Calculated properties

Crystal; Space group; Case; Method; Remark; Result
A15 Nb3Au; -; -3.6% biaxial strain in the (001) plane; BEEF-vdW; -; "electronic DOS in a window of about ±0.2 eV centered on the Fermi energy 1.363 states/eV per atom; strain energy 60.06 meV atom⁻¹; half-trace of the in-plane stress tensor (compression negative) -15.57 GPa"
CoRh3Bi4P4; P1; -3% biaxial strain in the (100) plane; CHGNet 0.3.0 (machine-learned potential); -; "strain energy 7.944 meV atom⁻¹; half-trace of the in-plane stress tensor (compression negative) -2.208 GPa"
Pb2Ti4O9F2; C2/m; +1% biaxial strain in the (010) plane; DFT-PBEsol; -; calculated min. direct gap 2.614 eV
ScBi2SeS3Cl; Cm; +1.5% biaxial strain in the (001) plane; DFT-PBEsol; doubtful: it relaxed to a cell whose proportions differ from the given one's by over 8%; "strain energy 3.267 meV atom⁻¹; half-trace of the in-plane stress tensor (compression negative) 1.664 GPa"
PdS6Br2; P-1; -; rev-vdW-DF2; -; "mass density 3.613 g/cm³; average nearest-neighbor distance 2.195 Å; lattice parameter b 7.191 Å; cell parameter along the c axis 7.661 Å; mean radius of the first coordination shell around the sulfur site 2.140 Å"
ZnIrF6; R-3; -; DFT (LDA); -; "electronic DOS in a window of about ±0.2 eV centered on the Fermi energy 0.850 states/eV per atom; spin polarisation near the Fermi level -79.20 %"
Mg3Cd3S4Se2; P3m1; +3% biaxial strain in the (0001) plane; GAM; -; effective mass of electrons 0.19 m₀
LuMgSn2; P4/nmm; -; DFT-r2SCAN; -; "mass density 7.528 g/cm³; average nearest-neighbor distance 3.040 Å; unit-cell edge length a 4.345 Å; cell parameter along the c axis 10.20 Å; average nearest-neighbor distance at the 12-coordinate Mg site 3.171 Å"
Sb4TeSe3Cl4; P3m1; -; TM; doubtful: it includes the strain energy of another functional's geometry; enthalpy of formation -0.55 eV atom⁻¹
MgNi2Si2; Cmcm; -; r²SCAN-L; -; calculated energy gap 0.00 eV
MnPtNi4; Cmmm; -; DFT-HSE06; -; "electronic DOS in a window of about ±0.2 eV centered on the Fermi energy 0.286 states/eV per atom; spin polarisation near the Fermi level -27.86 %; largest local magnetic moment (spin contribution) 4.170 μ_B"
YIn3AlN5; R3m; -; DFT-HSE06; -; effective mass of electrons 0.16 m₀
Cd3AlGa2Bi3Te3; Cm; Cm order with 67% unlike pairs; DFT-PBEsol; -; mean atomic volume 33.0 A^3/atom
MgSn2Zn3O6; P4mm; -; r²SCAN+D3(BJ); -; enthalpy of formation -1.49 eV atom⁻¹
C22H24S2; P-1; at 0.5 GPa; HSE06+D3; doubtful; effective mass of electrons 3.78 m₀
Zr4CrN5; R-3m; -; DFT-r2SCAN; -; mean atomic volume 11.4 A^3/atom
Cu4Zr2Te5S; Cm; -; DFT (LDA); doubtful: it includes the strain energy of another functional's geometry; enthalpy of formation -0.50 eV atom⁻¹
Pb7Se3Te4; R-3m; +0.8% uniaxial strain along [0001]; DFT-PBEsol; -; effective mass of electrons 0.12 m₀
C6H8Ga2O4; P-1; -; r²SCAN+D3(BJ); -; "softest optical mode frequency at q = 0 (negative if unstable) 86.26 cm-1; orientationally averaged electronic relative permittivity εr,∞ 3.001; orientationally averaged refractive index in the long-wavelength limit 1.732"
Ag2HgSiS4; Pmn21; -4.5% biaxial strain in the (001) plane, other dimensions held; GW (G0W0 from PBEsol); -; calculated energy gap 1.50 eV
La2Rh2PdGa3; Amm2; -; PET-MAD-S 1.6 (machine-learned potential); -; softest optical mode frequency at q = 0 (negative if unstable) 48.54 cm-1
RhCo3Ni2Pt6; I4/mmm; -; LDA (VWN); -; "electronic DOS in a window of about ±0.4 eV centered on the Fermi energy 1.387 states/eV per atom; spin polarisation near the Fermi level -35.57 %; largest local magnetic moment (spin contribution) 1.817 μ_B"
WAlO4; C2/m; +1% biaxial strain in the (100) plane; DFT-r2SCAN; -; "strain energy 2.485 meV atom⁻¹; half-trace of the in-plane stress tensor (compression negative) 4.257 GPa"
Pb4Sn3S7; Imm2; -; DFT-r2SCAN; -; mean atomic volume 25.8 A^3/atom
WMo2Ge2Si4; C2/m; -; PET-MAD-S 1.6 (machine-learned potential); -; "modulus of rigidity (Hill average) 164.9 GPa; polycrystalline Young's modulus (Hill) 381.8 GPa; Poisson's ratio from the Hill-averaged bulk and shear moduli 0.158; speed of sound (longitudinal, polycrystalline) 6.937 km/s; transverse elastic wave velocity in the polycrystal 4.423 km/s; elastic Debye temperature θD 602.5 K"
C5H3ClN2O2; P1; -; CAM-B3LYP; -; calculated min. direct gap 6.853 eV
BAl3P2As2; Cmm2; -; rev-vdW-DF2; doubtful: it includes the strain energy of another functional's geometry; enthalpy of formation -0.34 eV atom⁻¹
Ba2Ag4Sn3Bi; P-4m2; -; DFT (LDA); -; electronic DOS in a window of about ±0.2 eV centered on the Fermi energy 0.447 states/eV per atom
K2S3; Cmc21; +1.6% uniaxial strain along [100]; HSE12; -; calculated energy gap 2.76 eV
Mg4Pt2Ag; R-3m; -0.8% biaxial strain in the (0001) plane; DFT-PBEsol; -; mean atomic volume 17.7 A^3/atom
Ti8CoPd3; P4/mmm; +2% biaxial strain in the (110) plane; MACE-MPA-0 (machine-learned potential); -; "strain energy 6.442 meV atom⁻¹; half-trace of the in-plane stress tensor (compression negative) 3.095 GPa"
MnGe3S2Te2; R-3m; -; r²SCAN-L; doubtful: it includes the strain energy of another functional's geometry; enthalpy of formation -0.21 eV atom⁻¹